DFT results

crystal	case	method	remark	result
uncovered, distorted (100) face of TaN in its cubic phase	surface Ta atom (bonded to 5 N, and to O of the adsorbate; 0.4 Å below the adsorbate-free surface's top heavy atom) beside reacted SiMe3(OMe) (split into C3H9Si (on N) and CH3O (on Ta)), coverage 0.65 per nm²	r²SCAN ΔSCF on r²SCAN+rVV10 geometries	its lab check passed, but had no case like this; the thin slab distorts; the surface is metastable, as it has a lower form; the slab is probably too thin, so it may be 0.4 eV off; other products may be lower	XPS chemical shift of Ta 4f7/2 from the substrate component 0.24 eV; Ta 4f7/2 core-level shift excluding final-state screening, relative to the same line of the substrate -0.05 eV; final-state component of the Ta 4f7/2 CLS (referenced to the substrate line) 0.29 eV
amorphous Ta2O5 with 4.7 OH per nm²	surface Ta atom (bonded to 5 O, and to O of the adsorbate; 1.9 Å below the adsorbate-free surface's top heavy atom) beside intact adsorbed MoO2Cl2, coverage 0.79 per nm²	PBEsol ΔSCF on r²SCAN+rVV10 geometries	its lab check passed, but had no case like this; one small patch, and a learned potential made the glass; the surface is metastable, as it has a lower form; less sure for a transition metal in a compound	XPS chemical shift of Ta 4f7/2 from the substrate component -0.02 eV
bare GaAs(110)	Ta atom (bonded to 5 Cl, and to As of the surface) of intact adsorbed TaCl5, coverage 0.74 per nm²	r²SCAN ΔSCF on r²SCAN+rVV10 geometries	not checked against measurements; less sure, as electrons probably drifted into a level that the hole pulls down; less sure for a transition metal in a compound	tantalum 4f7/2 core-electron binding energy shift (ΔCEBE) from Ta bonded to 5 Cl in gaseous TaCl5 -2.72 eV; Ta 4f7/2 final-state shift (screening part only) vs. Ta bonded to 5 Cl in TaCl5(g) -2.62 eV
surface-hydroxylated m-HfO2(-111) (2.3 OH_t and 2.3 OH_br per nm²)	Ta atom (in C6H19N3OTa; bonded to O and 3 N, and to 2 O of the surface) of the adsorbed product of the step O-Ta(NMe2)4* + H2O → O-Ta(NMe2)3(OH)* + HNMe2 (earlier: Ta(NMe2)5 binds at O-H and loses NMe2 as HNMe2), coverage 0.76 per nm²	PBEsol ΔSCF on r²SCAN+rVV10 geometries	not checked against measurements; the product may have lower forms; less sure for a transition metal in a compound	chemical shift of the Ta 4f7/2 binding energy relative to Ta bonded to 5 N in gaseous Ta(NMe2)5 1.17 eV
OH-terminated anatase TiO2(001) (4.7 terminal OH nm⁻²)	Ta atom (in C8H24N4Ta; bonded to 4 N, and to O of the surface) of the adsorbed product of the step O-H* + Ta(NMe2)5 → O-Ta(NMe2)4* + HNMe2, coverage 0.78 per nm²	PBEsol ΔSCF on r²SCAN+rVV10 geometries	not checked against measurements; the real surface's full reconstruction is left out; the product may have lower forms; less sure for a transition metal in a compound	chemical shift of the Ta 4f7/2 binding energy relative to Ta bonded to 5 N in gaseous Ta(NMe2)5 1.07 eV
bare Ge(100) slab with p(2×2) dimer buckling	Ta atom (in C8H24N4Ta; bonded to 4 N, and to Ge of the surface) of the adsorbed product of the step Ta(NMe2)5 → Ta(NMe2)4* + NMe2*, coverage 0.78 per nm²	PBEsol ΔSCF on r²SCAN+rVV10 geometries	not checked against measurements; the product may have lower forms; less sure, as electrons probably drifted into a level that the hole pulls down; less sure for a transition metal in a compound	chemical shift of the Ta 4f7/2 binding energy relative to Ta bonded to 5 N in gaseous Ta(NMe2)5 0.23 eV
clean W(110)	Ta atom (in C8H24N4Ta; bonded to 4 N, and to W of the surface) of the adsorbed product of the step Ta(NMe2)5 → Ta(NMe2)4* + NMe2*, coverage 0.88 per nm²	PBEsol ΔSCF on r²SCAN+rVV10 geometries	not checked against measurements; the product may have lower forms; less sure for a transition metal in a compound	core-level Ta 4f7/2 binding-energy shift (relative to Ta bonded to 5 N in gaseous Ta(NMe2)5, after adding the adsorbate-free surface's work function) -0.33 eV